Computed values

formula  symmetry  method  result  experiment
FrGdW2O8  C2/c, No. 15  r2SCAN+U  net magnetic moment 0.0 μB per atom  -
rhombohedral C60 polymer (C)  R-3m  r2SCAN+rVV10  electron density of states mass 4.7 m_e; effective density of conduction states at 300 K 2.6e+20 per cm³; distance to the next conduction band 0.70 eV; hole mass 1.1 m_e; hole density of states mass 1.7 m_e; effective density of valence states at 300 K 5.4e+19 per cm³  C (diamond, Fd-3m): hole mass 0.75 m_e (300 K, density-of-states)
Ba6AsP2N  P2_1/c, No. 14  r2SCAN+rVV10  formation energy -1.1 eV per atom  -
PrNdO2S  P3m1, No. 156  r2SCAN shifted to the HSE06 gap  refractive index at long wavelengths 2.18; electronic permittivity 4.76; refractive index at 589 nm 2.24; birefringence at long wavelengths 0.002; birefringence at 589 nm 0.001; Abbe number 27  -